Calculated properties

Ti on the Ir site at the coincidence interface between IrAl(110) and O-terminated α-quartz SiO₂(0001), one solute atom per 1.27 nm², matched at 10:6 surface cells, rotated by 0°, SiO2 strained by 1.4% and -0.6%
functional: r2SCAN
remark: not checked against measurements; an idealized interface, with no sites tried inside the SiO2; the partner has distorted; the host has moments that may be an artifact
energy change on moving the solute from a substitutional site in bulk IrAl to the most stable segregation site: -4.49 eV